Calculated properties

[DFT-r2SCAN] Li5BiO in F-43m: electron effective mass = 0.08 electron masses
[DFT-PBE] NaLiBa2As2 in P-62m, +3% biaxial strain in the (10-10) plane, other dimensions held: electron effective mass = 0.14 electron masses
[DFT-r2SCAN] H2GeMoO6 in R-3: electron effective mass = 1.31 electron masses
[DFT-PBEsol] Y3AlO6 in R3, under uniaxial strain of -3.6% in the [11-20] direction, other dimensions fixed: electron effective mass = 0.58 electron masses
[DFT-PBE] Ba3B2As4 in P2_12_12_1, +1% (010) biaxial strain (remark: doubtful): electron effective mass = 0.70 electron masses
[DFT-r2SCAN] TaNb2AsO10 in Pm, -1% uniaxial strain along [010]: electron effective mass = 0.75 electron masses
[DFT-PBEsol] Pb7SSe3Te3 in Cm (remark: doubtful: the gap is so narrow that the bands may be inverted): electron effective mass = 0.13 electron masses
[DFT-r2SCAN] Sc2InAl2N5 in Immm, uniaxial strain ε = -1.5% along [100]: electron effective mass = 0.70 electron masses
[DFT (LDA)] BiSbSe3 in C2/m: electron effective mass = 0.14 electron masses
[PBE+D3] Ge2SiN4 in Cc: electron effective mass = 0.30 electron masses
[optB88-vdW] Hf2ZrSnO8 in I-42m: electron effective mass = 0.92 electron masses
[mBJ] Mg3CdZn2Te6 in Pm: electron effective mass = 0.20 electron masses
[DFT-PBEsol] yttrium(III) oxide in R-3c: electron effective mass = 0.49 electron masses
[DFT-PBEsol] HfSnO4 in Pmmm: electron effective mass = 0.31 electron masses
[DFT-PBE] GeSiO4 in C222_1: electron effective mass = 0.54 electron masses
[DFT-PBEsol] MgZnW2O8 in P2, uniaxial strain ε = +2.4% along [001]: electron effective mass = 2.21 electron masses